formula  space group  system  theory  result
CrTaTe4  -  2D sheet  RPBE  work function 4.50 eV
InAl2P2As  P3m1  sheared by +1.12% between the [1-100] and [11-20] axes  HSEsol  calculated minimum direct energy gap 1.615 eV